{"formula": "ordered In₀.₅Ga₀.₅As₀.₅Sb₀.₅ (11-20) surface", "sg": "R3m", "case": "slab thickness = 6.4 Å", "xc": "PET-OMat-S (machine-learned potential)", "surface energy γ [J/m²]": 0.34}
{"formula": "TaWS3Te", "sg": "P3m1", "case": "V substituting for Ta, 1 in 4", "xc": "rev-vdW-DF2", "electronic density of states near the Fermi level (within about 0.4 eV) [states/eV per atom]": 0.470}
{"formula": "InAl₂P₃", "sg": "P3m1", "xc": "PBE", "a [Å]": 3.996, "c-axis lattice parameter [Å]": 9.807, "ρ_calc [g/cm³]": 3.204, "mean NN distance [Å]": 2.408, "minimum nearest-neighbour distance [Å]": 2.369}
{"formula": "GeSc₂Se₂Te₂ (100) surface", "sg": "Imm2", "case": "slab thickness = 8.3 Å", "xc": "PBE", "remark": "doubtful: it includes the strain energy of another functional's geometry", "surface energy γ [J/m²]": 0.17}
{"formula": "Cd₂ZnSeTe₂", "sg": "P3m1", "xc": "HSE06@PBE", "calculated bandgap energy [eV]": 0.86}
{"formula": "ordered Mg₀.₄Zn₀.₆O", "sg": "Cm", "case": "Ag-on-Zn substitution (site 3 of 3), on 1 of 9 sublattice sites", "lab value": "Mg0.4Zn0.6O (alloy, wurtzite, P63mc): optical gap 4.35 eV (film, 298 K, direct-gap plot, excitonic edge, barrier layer, optical transmittance)", "xc": "HSE06", "calculated largest eigenvalue gap in the neighborhood of the Fermi level [eV]": 1.842, "calculated energy gap between occupied and unoccupied states [eV]": 0.883, "total magnetic moment per cell [μB]": 1, "largest local magnetic moment (spin contribution) [μB]": 0.381}
{"formula": "TiPtSi", "sg": "F-43m", "case": "(110) surface, 10.4 Å film", "xc": "revPBE", "electron affinity (EA) [eV]": 3.90}
{"formula": "SnGe", "sg": "F-43m", "xc": "PBEsol", "average volume per atom [Å3/atom]": 28.5}
{"formula": "ordered W₀.₅Mo₀.₅GeSi", "sg": "Amm2", "xc": "PET-OMAD-S (machine-learned potential)", "minimum optical phonon frequency ω_min at the Γ point (imaginary modes negative) [cm^-1]": 152.2}
{"formula": "ordered In₀.₄Ga₀.₄Al₀.₂As (010) surface", "sg": "Cm", "case": "slab thickness = 4.1 Å", "xc": "PBEsol", "calculated bandgap energy [eV]": 1.56}
{"formula": "copper(I) iodide (CuI)", "sg": "P3m1", "case": "freestanding sheet, 2 layers thick", "lab value": "CuI (F-43m): electron affinity 3 eV", "xc": "LDA", "electron affinity (EA) [eV]": 3.27}
{"formula": "PdNiSi2", "sg": "Pmn21", "case": "(100) surface, 6.8 Å film", "xc": "SevenNet-0 (machine-learned potential)", "surface energy γ [J/m²]": 0.99}